Computed values

- tetragonal Bi$_{2}$SmO$_{4}$Br [P4/mmm]: DFT-PBEsol net magnetization 0.62 μB/atom
- AuIn2 [Fm-3m], +0.75% uniaxial strain along [110]: CHGNet 0.3.0 (machine-learned potential) strain-induced change in total energy 0.038 meV/atom, uniaxial stress (tension positive) 0.080 GPa
- tetragonal Al$_{7}$Cu [P4/mmm], at the lattice parameters of AgAl$_{7}$: BEEF-vdW (remark: doubtful) density of states N(E) averaged over approximately E$_{F}$ ± 0.2 eV 0.378 states/eV per atom
- tetragonal In$_{5}$PdCa [P4/mmm]: PET-OMat-S (machine-learned potential) mean atomic volume 24.7 Å³/atom
- hexagonal Pd$_{3}$Nb [P6$_{3}$/mmc]: hybrid DFT (HSE06) (remark: doubtful: it includes the strain energy of another functional's geometry) enthalpy of formation -0.52 eV/atom
- hexagonal Cu$_{3}$Ni$_{2}$Ag [P6/mmm]: hybrid DFT (HSE06) single-crystal elastic constant C44 48.51 GPa, polycrystalline Poisson's ratio ν (Hill average) 0.303, polycrystalline longitudinal sound velocity 4.782 km s⁻¹, transverse sound velocity v$_{t}$ of the polycrystalline aggregate 2.543 km s⁻¹, θ$_{D}$ from elastic constants 357.3 K
- V4GeSn3 [Amm2]: HLE17 computed band gap E$_{g}$ 0.00 eV
- hexagonal AuSrP [P$\bar{6}$m2]: hybrid DFT (HSE06) enthalpy of formation -0.97 eV/atom